First-principles data

a-Si:H supercell of composition H12Si108 (hydrogen atomic fraction 10%), reaction Si-H + NH3 → Si-NH2 + H2 of one molecule with one Si-H bond, for a typical Si–H bond of 1.5 Å, d(Si–H) = 1.50 Å and d(Si–Si) = 2.35, 2.36, 2.36 Å at the attacked Si, departing H coordinated to 1 Si by r2SCAN on r2SCAN+rVV10 geometries (remark: the same calculation in r2SCAN+rVV10 missed its lab check on reaction energies; a learned potential made the glass; some cells of the glass have a lower form) => E(reacted glass) + E(gas-phase by-product) − E(pristine glass) − E(gas-phase reactant) 0.16 eV
4H-silicon carbide (P63mc), ruthenium interstitial (Ru_{i}), 4H polytype, charge +1, spin 1/2, about Cs symmetry, nucleus: Ru with 6 Si at 2.14 to 2.63 Å and 6 C at 2.19 to 2.35 Å, part of the defect and with the most spin by r2SCAN on HSE06 geometries => local spin population from Voronoi analysis 0.506 electrons
non-crystalline In–Ga–Zn oxide with [In]:[Ga]:[Zn] = 1:1:2, O atom (neighbours Ga at 1.89 Å (which has 4 O), Zn at 2.01 Å (4 O), Zn at 2.02 Å (4 O), Zn at 2.20 Å (4 O); 2.74 Å from the defect) at an O vacancy holding two H (charge 0; as two H on metals; the missing O was bonded to 1 In, 1 Ga and 2 Zn; nearest metals In at 2.1 Å, Zn at 2.1 Å, Zn at 2.1 Å, Ga at 2.5 Å and Zn at 3.4 Å) by LAK on r2SCAN geometries (remark: such values missed their lab check; a learned potential made the glass) => NQCC C_Q for ¹⁷O 1.76 MHz, quadrupolar asymmetry 0.65
gas-phase oxidative addition Ru(cod)(CO)2 + H2O → RuH(cod)(OH)(CO)2, cod: 1,5-cyclooctadiene by ωB97X-D3(BJ) => reaction entropy change ΔS at 298 K and a pressure of 1 bar -155.8 J/(mol K), ΔZPE of reaction 6.9 kJ mol⁻¹
the reaction Mo(NH2)Cp2* → Mo(NH2)(Cp)* + (Cp)* on Mo/N-terminated β-Mo2N(001) by harmonic transition-state theory on r2SCAN+rVV10//rev-vdW-DF2 (remark: the same calculation in rev-vdW-DF2 missed its lab check on barriers; an adsorbate's ring lies on the surface, and has nearly left its metal) => log10 of the forward rate coefficient in s⁻¹ at 200 °C 4.9, log10 of the forward rate coefficient in s⁻¹ at 300 °C 6.3, log10 of the forward rate coefficient in s⁻¹ at 400 °C 7.3
RC for the gas-phase protolysis WOCl4 + CH3CH(CH3)OH → WO(CH3CH(CH3)O)Cl3 + HCl, total electron spin 0 by PBE0-D3(BJ)//ωB97X-D3(BJ) (remark: not checked against measurements) => enthalpy relative to the separated reactants at 298 K -75.0 kJ mol⁻¹
gallium arsenide, silver atom occupying a gallium lattice site (Ag_{Ga}), charge -1, spin 1/2, about C1 symmetry, nucleus: As with 4 Ga at 2.46 to 2.47 Å, 3.96 Å from the atom with the most spin by HSE06 hybrid DFT (remark: sensitive to the k-mesh) => local spin population from Voronoi analysis 0.043 electrons, s-projected spin magnetization within the atom's PAW sphere 0.002 electrons, PAW-sphere p spin population of the atom 0.025 electrons
Si vacancy with added 4 H near the interface of SiO2 on the polar faces of 4H-SiC, distance from interface 1 0.7 Å, within 4H-SiC, (0001) Si-face in contact with SiO2 by HISS (remark: one site in one model; the defect moves or rebonds away from this site; includes a wider rearrangement of the stack; a broken-symmetry spin state; its depth differs with its charge; not checked against measurements) => energy required to remove 4 H as free atoms, with the charge staying at +2 10.11 eV
zinc-blende GaSb (F-43m), Ir on Ga's site by r2SCAN+rVV10 with HSE06 band edges (remark: an unsure finite-size correction; spin-orbit coupling matters here, and is left out; less sure for a partly filled d or f shell) => transition level ε(+/0) measured from the VBM 0.20 eV, transition level ε(+/0) measured down from the CBM 0.68 eV, transition level ε(0/−) measured from the VBM 0.62 eV, transition level ε(0/−) measured down from the CBM 0.26 eV
bare monoclinic ZrO2(-111), Si atom (in Br3Si; bonded to 3 Br, and to O of the surface) of reacted SiBr4 (split into Br3Si (on O and Zr) and Br (on Zr)), coverage 0.75 per nm² by PBEsol ΔSCF on r2SCAN+rVV10 geometries (remark: not checked against measurements; other products may be lower) => shift in Si 2p3/2 core ionisation energy relative to silicon attached to 4 Br in SiBr4 gas -1.16 eV
the aqueous cleavage of the Ti-O bond of Ti(OH)3-OTi(OH)3 (a cluster model of TiO2) by H3PO4, 2 further explicit waters, etchant at 1 mol/L, a path on which the metal first binds the new group by ωB97M-V/SMD//B3LYP-D4 (remark: this method missed its lab check; B3LYP-D4 and ωB97M-V disagree, so the saddle may be misplaced; the metal has fewer neighbors than in many solids, so may react far more easily than its film; the metal may hold too few waters; ωB97M-V's barriers on metals are below measured ones; forms with a further bridge, which can be much lower, were left out) => maximum Gibbs energy rise from the reactants or any on- or off-path minimum to a later transition state at 25 °C 55.6 kJ mol⁻¹, decadic logarithm of the Eyring–Polanyi rate per bond in s⁻¹ at 25 °C with etchant at 1 mol dm⁻³ 3.1
α-cristobalite SiO2(101) with 4.9 single silanols per nm², band of the symmetric Si-C stretch of CH3 bonded to Si (mixed with the symmetric Si-O stretch of O bonded to two Si; one mode per cell) at the reacting site before the step O-SiMe3* + Si2Cl6 → O-Si(SiCl3)Cl2* + SiMe3Cl (earlier: SiMe3(NMe2) binds at O-H and loses NMe2 as HNMe2; SiCl3 = trichlorosilyl), 1.6 nm² cell by r2SCAN+rVV10 (remark: less sure, as it couples to atoms that were held) => weight of the assigned motion in the band 72 %
β-Si3N4(0001) with 6.0 F and 6.0 NH per nm², Al atom (bonded to 2 C and Cl, and to F of the surface) of intact adsorbed AlMe2Cl, coverage 0.67 per nm² by PBEsol ΔSCF on r2SCAN+rVV10 geometries (remark: its lab check passed, but had no case like this; its calibration, in a metal, may not carry over) => Al 2p3/2 core-level binding energy (CLBE, from the surface's pre-adsorption vacuum level, aligned to one measured peak) 78.94 eV
polar orthorhombic (Pca21) Hf0.25Zr0.75O2 with Gd on 12.5% of the cation sites and compensating vacancies on 3.12% of the O sites, stress-free, one quasi-random Zr21Hf7Gd4O62 cell, uniform polarization reversal through the tetragonal structure by HSE06 on r2SCAN+rVV10 geometries (remark: not checked against measurements; the polar phase is strongly distorted; a more distorted form of the stress-free polar phase is lower; the tetragonal structure is distorted; the reversed state isn't stable) => barrier to reach the tetragonal phase 5.9 meV per formula unit
monoclinic hafnia, tungsten interstitial (W_{i}), total magnetic moment 1 μB for q = +1 and 0 μB for q = 0 by DD-r2SCAN + one-dimensional multiphonon theory with HSE06 coupling (remark: the spin is unsure; other routes probably dominate; such values missed their lab check badly, and real capture can be far faster) => direct nonradiative multiphonon electron capture cross section at T = 300 K, initial charge state +1 5.7e-16 cm²
rhombohedral bismuth(III) selenide, argon interstitial (Ar_{i}) by HSE06 hybrid DFT (remark: the carriers may be the host's own; a charge may not be stable; a lower state may be missing; the guest may have taken a host atom's site; spin-orbit coupling matters here, and is left out; this method missed its lab check) => transition level ε(2+/0) measured from the VBM 0.22 eV, transition level ε(2+/0) measured down from the CBM 0.61 eV